Relaxed structures from a DFT study of an ordered monolayer of the carboxylic acid C5H10O2 (R-COOH → RCOO* + H*, R = butyl, H* on a surface anion) on bare wurtzite ZnO(10-10)

They can include metastable forms, forms that only their symmetry keeps from distorting, and reference structures, such as a clean host or a free molecule. Many lattices were held, and may come from another functional. Learned potentials proposed many of the starting structures, and made any amorphous part.

A slab (5 C, 10 H, 18 O and 16 Zn atoms), relaxed in rev-vdW-DF2 with the first 16 atoms held:
49
Lattice="-3.2257 5.1962 0 -3.2257 -5.1962 0 0 0 36" pbc="T T F"
O -4.84 1.972 1
O -1.615 1.972 1
Zn -4.844 0.163 1.344
Zn -1.618 0.163 1.344
Zn -3.227 -2.618 1.815
Zn -3.227 2.578 1.815
O -3.231 -0.655 1.964
O -3.231 4.541 1.964
O -3.223 -3.255 3.765
O -3.223 1.941 3.765
Zn -3.227 -0.017 3.878
Zn -3.227 5.179 3.878
Zn -4.836 2.556 4.675
Zn -1.61 2.556 4.675
O -4.839 -0.666 4.758
O -1.613 -0.666 4.758
O -1.597 1.94 6.592
O -4.848 1.955 6.598
Zn -4.835 -0.027 6.65
Zn -1.621 -0.044 6.651
Zn -3.217 2.571 7.536
Zn -3.227 -2.673 7.62
O -3.236 -0.685 7.597
O -3.22 4.562 7.617
O -3.212 1.922 9.395
Zn -3.141 -0.057 9.472
Zn -0.099 -0.043 9.514
O -3.231 -3.249 9.562
O -4.841 -0.695 10.426
Zn -4.778 2.606 10.443
O -1.63 -0.682 10.481
Zn -1.661 2.471 10.479
H -4.807 -0.231 11.298
O -4.343 1.492 12.083
O -2.148 2.031 12.361
C -3.232 1.476 12.732
H -0.728 -0.217 13.146
H -1.708 -1.466 13.917
H -3.816 -0.195 13.889
C -1.088 -0.573 14.127
C -3.281 0.755 14.062
H -2.432 3.572 14.526
H -3.961 1.356 14.693
C -1.959 0.504 14.776
H -1.385 1.444 14.847
C -3.143 4.242 15.032
H -5.815 -0.057 15.35
H -2.191 0.199 15.813
H -3.497 3.736 15.947
